Calculations on gold indium iodide (AuInI4) [I-4] with SCAN+rVV10 yield a hole eff. mass (directional harmonic avg.) of 0.780 m_e. With hybrid DFT (HSE06), we obtain for BiLaNa2Te2S2 [P2/m] (remark: doubtful) a hole eff. mass (directional harmonic avg.) of 0.492 m_e. With hybrid DFT (HSE06), we obtain for KICl [Cm] (remark: doubtful) a hole eff. mass (directional harmonic avg.) of 1.348 m_e. Calculations on Ba2Sr2P2O [I4/mmm] with DFT (PBEsol) yield a hole eff. mass (directional harmonic avg.) of 0.260 m_e, a G_H of 30.64 GPa, a Young's modulus E in the Hill approximation of 76.62 GPa, a C11 of 110.0 GPa and a C12 of 24.04 GPa.